Simulation summary

| crystal | system | method | remark | oxygen-17 quadrupolar coupling C_Q [MHz] | quadrupolar asymmetry parameter ηQ |
|---|---|---|---|---|---|
| a-InGaZnO4 model prepared by cooling at 3 K/ps | O atom (neighbours Ga at 1.91 Å (which has 5 O), Ga at 1.92 Å (5 O), Zn at 1.94 Å (4 O); 2.79 Å from the defect) at an O vacancy holding one H (charge +1; as H on metal; the missing O was bonded to 1 Ga and 3 Zn; nearest metals Ga at 1.8 Å, Zn at 1.9 Å, Zn at 2.9 Å, Zn at 3.1 Å and Ga at 3.3 Å) | LAK on r²SCAN geometries | such values missed their lab check; a learned potential made the glass; includes a lasting rearrangement of the glass | 4.41 | 0.53 |